First-principles data

crystal	space group	system	theory	surface energy σ [J m-2]
MnFe3Ga	P2_1/m, No. 11	(112) surface	r2SCAN meta-GGA	1.96
Pt6Sn2B	Fm-3m, No. 225	(311) surface	r2SCAN meta-GGA	0.63